Calculated properties

1. clean Si(001)-2×1 with −3.0% in-plane biaxial strain, reaction P (adatom) + Si (top layer) → P (top layer) + Si (adatom) (an adatom's exchange into the top layer), 2.22 nm² cell: r2SCAN+rVV10 (remark: not checked against measurements) activation energy 1.12 eV, reverse activation energy 0.69 eV
2. gaseous SiHCl2I, name: dichloroiodosilane: ωB97M-V without VV10//ωB97X-D3(BJ) (remark: not checked against measurements) mean static electronic polarizability ⟨α⟩ 12.9 Å^3
3. cubic BAs (F-43m), Cr on B's site, charge +1, 2 unpaired electrons, no free-carrier scattering, 1e20 defects/cm³, 300 K, relaxation-time approximation: PBEsol (partly with r2SCAN force constants) + T-matrix and Boltzmann transport (remark: the same calculation in r2SCAN missed its lab check on dopants that give free carriers; leaves out scattering by the defect's spin or reorientation; from a small supercell, whose images affect the defect strongly) 50% accumulation frequency of the lattice thermal conductivity 3.1 THz, phonon mean free path Λ corresponding to a normalized cumulative thermal conductivity of 50% 170 nm
4. Pca2₁ HfO2, stress-free: HSE06 (remark: not checked against measurements) ⟨ε_∞⟩ 4.42
5. free pair of neutral beryllium and argon atoms, lowest electronic state found: scalar-relativistic r2SCAN excitation energy from the lowest to the next electron configuration found at 0.07 Å 0.02 eV, excitation energy from the lowest to the next electron configuration found at 0.1 Å 0.67 eV, excitation energy from the lowest to the next electron configuration found at 0.125 Å 0.59 eV, excitation energy from the lowest to the next electron configuration found at 0.2 Å 0.73 eV, excitation energy from the lowest to the next electron configuration found at 0.25 Å 0.05 eV, excitation energy from the lowest to the next electron configuration found at 0.3 Å 0.56 eV
6. amorphous InGaZnO_x (In/Ga/Zn molar ratio 1/1/2), O atom (neighbours Zn at 1.83 Å (which has 3 O), Ga at 1.85 Å (4 O), Zn at 1.95 Å (5 O); 3.48 Å from the defect) at an O vacancy (charge +2; the missing O was bonded to 1 Ga and 2 Zn; nearest metals Zn at 2.4 Å, Zn at 2.5 Å, Ga at 3.0 Å, Zn at 3.6 Å and Zn at 3.6 Å): r²SCAN (remark: such values missed their lab check; a learned potential made the glass) nuclear quadrupole coupling constant C_Q of ¹⁷O 4.36 MHz, η (EFG) 0.61
7. gaseous SiHClBrI, name: bromochloroiodosilane: CCSD(T)//ωB97X-D3(BJ) vertical ionization energy 10.05 eV, adiabatic IE 9.79 eV
8. rock-salt GaN with 6.25% Zr substitution and 2.08% compensating cation vacancies (both per cation site), stress-free, one quasi-random Ga44Zr3N48 cell: r²SCAN (remark: the same calculation in HSE06 missed its lab check) calculated electronic band gap (counting any defect levels) 1.2 eV
9. gas-phase reaction MoHCp(CO)3 → MoHCp(CO)2 + CO: rev-vdW-DF2//PBE0-D3(BJ) (remark: the same calculation in ωB97M-V missed its lab check; a ground state's spin is unsure) reaction enthalpy Δ_rH at T = 298 K 230.0 kJ mol⁻¹
10. the reaction Ru(EtCp)* → Ru* + (EtCp)* on Ru/Si-terminated CsCl-type RuSi(110): rev-vdW-DF2 d_TS(Ru-C), breaking bond 2.62 Å, ν‡ (magnitude of the imaginary frequency, fixed slab) 72 cm-1, net QTAIM charge on the adsorbate in the transition state -0.83 e, ZPE(TS) − ZPE(reactant state) -0.07 eV
11. SiH2Cl2* dissociation into SiHCl2* and H* on the Si-terminated C49-TiSi2(021) surface (a < c < b): r2SCAN+rVV10//rev-vdW-DF2 (remark: the same calculation in rev-vdW-DF2 missed its lab check; no saddle was found on the path) peak energy of the proposed reaction pathway with respect to the adsorbed reactant 0.05 eV, energy of the highest point on the proposed path relative to the gas-phase reactant -0.28 eV
12. β-Si3N4, Ti in an interstitial position, charge +2, spin 1, about S6 symmetry, nucleus: Si with 4 N at 1.70 to 1.77 Å, 2.84 Å from the atom with the most spin, mean of 6 alike: HSE06 (remark: the isotropic part lacks core polarization) eigenvalue of A(²⁹Si) closest to zero -0.33 MHz, median-magnitude eigenvalue of A(²⁹Si) -0.48 MHz, ²⁹Si A-tensor eigenvalue of greatest magnitude -2.24 MHz
13. W (Im-3m), Ru on W's site next to a vacancy of W, in the lowest form on its migration path: RPBE (remark: the same calculation in PBEsol missed its lab check) relaxation volume ΔV_rel -7.5 Å^3
14. NiAl (Pm-3m), (3 -1 1) surface, unreconstructed, vicinal to Al-ended (100), lowest-energy edge termination in PBEsol at midway chemical potentials, whose least coordinated atom is Al with 7 neighbours, with 1 fewer Al atom per period than the crystal and its terraces would have: RPBE on rescaled PBEsol geometries (remark: not checked against measurements) work function Φ 4.2 eV
15. an isolated pair of neutral V and Nb atoms, lowest electronic state found, classical scattering by the repulsive part of the potential, by centre-of-mass energy: scalar-relativistic LDA (remark: not checked against measurements) transport cross-section σ_tr at E = 100 eV 3.52 Å², transport cross-section σ_tr at E = 300 eV 2.33 Å², transport cross-section σ_tr at E = 1000 eV 1.32 Å², transport cross-section σ_tr at E = 3000 eV 0.668 Å²
16. Al_Co defect 0.7 Å beneath the Si-terminated (111) surface of CoSi2, Al relaxes off the site: BEEF-vdW on rescaled rev-vdW-DF2 geometries (remark: the same calculation in rev-vdW-DF2 missed its lab check on pure metals; the thin clean slab is slightly more stable with its upper planes slid) energy to replace one cobalt atom with aluminum, using solid aluminum and ferromagnetic solid cobalt as reservoirs 1.12 eV, energy change on moving the impurity to this site from an equivalent site 3.8 Å below the surface -1.21 eV
17. amorphous In-Ga-Zn oxide (In:Ga:Zn = 3:1:1), In atom (bonded to 5 O; to 6 O without the defect; 2.66 Å from the defect) (the higher in coupling of 2 such) at an O vacancy (charge +2; the missing O was bonded to 4 In; nearest metals In at 2.4 Å, Ga at 2.4 Å, In at 2.6 Å, In at 2.7 Å and In at 2.7 Å): LAK on r2SCAN geometries (remark: such values missed their lab check, which had only other elements; a learned potential made the glass; the structure isn't a minimum in HSE06; the sign means little, as η is near 1) QCC C_Q for In-115 302 MHz
18. Na_Ru in a-Ru50Ta50, mean over sites: RPBE on r2SCAN geometries (remark: not checked against measurements; a learned potential made the glass; only 2 sites gave a value) substitution energy relative to bulk Na and bulk Ru 3.25 eV
19. Cu2SnTe3 (Imm2), r2SCAN structure, axes a < c < b: LAK (remark: without dispersion, so weakly bound layers or chains may lie too far apart; its Fermi surface is small, so slight doping could change this greatly; it has a gap, or nearly one, in some functional, so may be no metal) average Fermi velocity 3.39 ×10⁵ m/s
20. gaseous SiH3(CH2SiMe3), name: (trimethylsilylmethyl)silane: binary-encounter-Bethe (BEB) theory on Hartree-Fock orbitals with an ωB97M-V threshold (remark: not checked against measurements) total ionisation cross section σ_ion for 12 eV electrons 0.334 Å², total ionisation cross section σ_ion for 15 eV electrons 2.02 Å², total ionisation cross section σ_ion for 20 eV electrons 6.59 Å², total ionisation cross section σ_ion for 30 eV electrons 13.0 Å², total ionisation cross section σ_ion for 50 eV electrons 17.9 Å², total ionisation cross section σ_ion for 70 eV electrons 18.7 Å²
21. Si, substitutional H, charge +1, H relaxed off the site, like an interstitial beside a vacancy, no free-carrier scattering, 1e20 defects/cm³: r2SCAN + T-matrix and Boltzmann transport (remark: this method missed its lab check on dopants that give free carriers; rough, as an atom is too loosely held to be harmonic) κ_ph at T = 200 K 61.9 W m-1 K-1, κ_ph at T = 400 K 39.5 W m-1 K-1, κ_ph at T = 600 K 30.1 W m-1 K-1
22. AlMe2Cl adsorbed on Ir(111), with a quarter layer of O in fcc hollows (2×2), coverage 0.98 per nm², intact: vdW-DF2 (remark: not checked against measurements; at best metastable, as a reacted form is lower in r2SCAN+rVV10) E_ads (vs. ½ [AlMe2Cl]2) -0.99 eV
23. O2 on GaN(0001) where each top Ga atom carries either OH (three in four) or H2O (one in four), coverage 0.95 per nm², intact: ωB97M-V//r2SCAN+rVV10 (remark: not checked against measurements; the slab has an unscreened polarization field; the surface is metastable, as it has a lower form) E_ads (negative for stable adsorption) -0.11 eV
24. surface reaction TaBr5* + Si* → TaBr4* + SiBr* on the Si-terminated TaSi2(10-12) surface: RPBE//rev-vdW-DF2 (remark: this method puts whole depositions too far uphill) energy of reaction with all species adsorbed separately -0.78 eV